First-principles data

With r²SCAN, we obtain for orthorhombic Mo3RuSi8 (space group Cmmm) a D(E) averaged from about 0.4 eV below to about 0.4 eV above E_F of 0.294 states/eV per atom.